Simulation summary

crystal	system	method	remark	gallium-71 quadrupolar coupling C_Q [MHz]
a-InGaO (In:Ga = 1:5)	Ga atom (bonded to 4 O; 3.39 Å from the defect) at an O vacancy (charge 0; the missing O was bonded to 3 Ga; nearest metals Ga at 1.4 Å, Ga at 1.8 Å, Ga at 2.2 Å, Ga at 3.4 Å and Ga at 3.4 Å)	LAK on r²SCAN geometries	such values missed their lab check; a learned potential made the glass	17.4